Zr9Re4P [P6_3/mmc] | r2SCAN | magnetic moment 0.0 μB/atom
Fe2Si (diiron silicide) [P4/mmm] | r2SCAN | magnetic moment 0.0 μB/atom
RbPb2MoF8 [P2/m] | r2SCAN+U | magnetic moment 0.0 μB/atom
V11Al [Immm] | r2SCAN | magnetic moment 0.0 μB/atom